Calculated properties

PET-OMAD-S (machine-learned potential) predicts that I_Te in Hf1 Se3 Te1 Ti1 in P3m1 (sublattice concentration 1/4) (remark: doubtful: it includes the strain energy of another functional's geometry) has a substitution energy of -0.32 eV.
SevenNet-0 (machine-learned potential) predicts that Pb_Mg in Mg1 Ni1 Sc2 in P4/mmm (sublattice concentration 1/8) has a substitution energy of -0.99 eV.
AM05 predicts that Sr_La (7-fold site) in La2SiO5 (lanthanum oxyorthosilicate) in P2_1/c (sublattice concentration 1/8) (remark: doubtful: it includes the strain energy of another functional's geometry) has a substitution energy of 3.87 eV.
PET-OMat-S (machine-learned potential) predicts that Cu substituting for Ni in Hf4NiSi in P4/mcc (1 in 4) has a substitution energy of 0.77 eV.